{"compound": "InGaP2", "space_group": "P3m1", "system": "(0001) in-plane biaxial strain of -0.8%", "method": "PET-OMat-S (machine-learned potential)", "atomic volume [Å3/atom]": 23}